First-principles data

lithium borohydride (space group F$\bar{4}$3m)
functional: r²SCAN
density ρ: 0.73 g/cm^3
ΔE vs. competing phases: 64 meV per atom
cohesive energy (E$_{coh}$): 3.16 eV/atom
experiment: LiBH4 (Pnma): density = 0.666 g/cm³